Calculated properties

Mg2LaInSi [I4mm], (100) surface, 8.8 Å film by DFT (r2SCAN) → mean distance to the nearest neighbour 2.791 Å, distance between the film's outermost nuclei 7.035 Å, shortest distance between two atoms 2.589 Å
HgRbF2Br [No. 11], (110) slab, 15.6 Å thin film by DFT (r2SCAN) → mean distance to the nearest neighbour 2.342 Å, distance between the film's outermost nuclei 13.55 Å, shortest distance between two atoms 2.099 Å